With r2SCAN, we obtain for monoclinic Sc<sub>2</sub>GeTe<sub>4</sub> in #12 (remark: doubtful: it includes the strain energy of another functional's geometry) a formation energy of -1.00 eV/atom.
With LDA, we obtain for Hf2ZrNi in P4/mmm a formation energy of -0.25 eV/atom.
With PBEsol, we obtain for CaMgBiH in P4/nmm a formation energy of -0.56 eV/atom.
With PBEsol, we obtain for Zr2TiHfN4 in I4/mmm a formation energy of -1.88 eV/atom.
With MACE-MPA-0+D3(BJ) (machine-learned potential), we obtain for Li2TeIBr5 in Cm a formation energy of -1.17 eV/atom.
With MS2, we obtain for tetragonal Sr<sub>2</sub>Cu<sub>2</sub>MgO<sub>2</sub>S<sub>2</sub> in #139 (remark: doubtful: it includes the strain energy of another functional's geometry) a formation energy of -1.79 eV/atom.
With HSE06, we obtain for Mg3 O1 S1 Se1 in No. 9 a formation energy of -1.77 eV/atom.
With RPA@r2SCAN, we obtain for trigonal ZrSiCSn in #156 a formation energy of 0.44 eV/atom.
With HSE06, we obtain for orthorhombic Lu<sub>3</sub>TaO<sub>7</sub> in #20 a formation energy of -3.50 eV/atom.
Calculations on monoclinic Sr<sub>2</sub>Ag<sub>4</sub>Ga<sub>2</sub>SnSi in #5 with HSE06 yield a formation energy of -0.27 eV/atom.
Calculations on rhombohedral VGaO<sub>2</sub> in #166 with HSE06 (remark: doubtful: the cells may be in different spin or electronic states, so their differences needn't come from the stated change) yield a formation energy of -1.69 eV/atom.
Calculations on trigonal BaCu<sub>2</sub>Te<sub>2</sub> in #164 with r2SCAN yield a formation energy of -0.79 eV/atom.
Calculations on trigonal Pb<sub>2</sub>Zn<sub>2</sub>S<sub>3</sub>Se in #156 with PET-OMat-S (machine-learned potential) yield a formation energy of -0.52 eV/atom.
With WC, we obtain for rhombohedral K<sub>2</sub>BaMoWO<sub>8</sub> in #160 a formation energy of -2.55 eV/atom.
With r2SCAN, we obtain for SnSb4Te7 in P-3m1 (remark: doubtful: it includes the strain energy of another functional's geometry) a formation energy of -0.15 eV/atom. In the lab, it shows a formation enthalpy of -202.4 kJ/mol, or -0.1748 eV/atom (298 K, EMF measurements).
Calculations on CsMgAuS2 in Cmme with PET-OMat-S (machine-learned potential) yield a formation energy of -1.07 eV/atom.